Calculated properties

With rev-vdW-DF2, we obtain for Ti(CH3CH(CH3)O)2 adsorbed on Si-terminated C49-TiSi2(021) (axes a < c < b) (remark: the surface itself rearranges) a d$_{min}$(Ti–Si), adsorbate Ti to surface Si of 2.51 Å, a minimum Ti-Ti bond length between adsorbate and surface of 3.05 Å, a d$_{min}$(O–Ti), adsorbate O to surface Ti of 2.02 Å, a d_C–C of the adsorbed species of 1.52 Å, a maximum Ti-O bond length within the adsorbate of 1.96 Å and a maximum C-O bond length within the adsorbate of 1.47 Å.